When Ni4MgO5 (R-3m, no. 166) is calculated with r2SCAN linear response, the spin-wave speed c from linear-response exchange parameters is 38.8 km/s.
We ran r2SCAN linear response on vanadium monoxide (Pmmn, no. 59) and found that its spin-wave speed c from linear-response exchange parameters is 93.0 km/s.
We ran r2SCAN linear response on Mn2RbAsTe (I4mm, no. 107) and found that its spin-wave speed c from linear-response exchange parameters is 33.3 km/s.